Computed values

[LDA] dicalcium plumbide(100) surface (Pnma), 11.0 Å film: E_vac − E_VBM = 2.91 eV
[HSE] BaMoF6, (11-20) thin film, about 11 Å thick (on the ordered crystal's own axes), with H for the outermost F: electron affinity χ = 5.25 eV
[GGA-PBEsol] TiPt2Al (P4/mmm): density of states within about 0.4 eV of the Fermi energy = 0.704 states/eV per atom
[PET-OMAD-S (machine-learned potential)] Sc3Ir2Cu (P4/mmm): E_f = -0.78 eV atom⁻¹
[BLYP] Ba2Ir3O9 (I23), fluorine dopant on an oxygen site (site 1 of 2), 1 in 18 (remark: doubtful: it includes the strain energy of another functional's geometry): substitution energy E_sub = -1.25 eV
[RPA@r2SCAN] Sr2RuH6 (Fm-3m): E_f = -0.63 eV atom⁻¹
[r2SCAN+rVV10] Hf5Te8 (C2/m), S substituting for Te (site 1 of 3), 1 in 16: density of states within about 0.4 eV of the Fermi energy = 0.440 states/eV per atom
[r2SCAN+D3(BJ)-ATM+SOC] MoAl5 (R-3c), Mg substituting for Mo, 1 in 8: substitution energy E_sub = 2.78 eV
[r²SCAN] CaGaBSnO6 (R3) (remark: doubtful): hole effective mass (harmonic mean over directions) = 1.381 mₑ
[B1WC] Cu2Hg4Al2Te3Se5 (Pm): calculated energy band gap = 0.72 eV
[EAM (force field)] Cu4NiAgAl6 (I4/mmm) (remark: doubtful: it relaxed to a cell whose proportions differ from the given one's by over 8%): largest normal-mode wavenumber at the simulation cell's Brillouin-zone center = 291.0 cm-1
[GGA-PBEsol] Ca3LaSn12 (P4/mmm), neutral tin-site vacancy (site 3 of 5), 32-atom cell (remark: doubtful): density of states within about 0.4 eV of the Fermi energy = 0.490 states/eV per atom